HSE12 gives Rh₂AgSe₄ (I4₁/amd, No. 141) a density of states within about 0.4 eV of the Fermi energy of 0.375 states/eV per atom.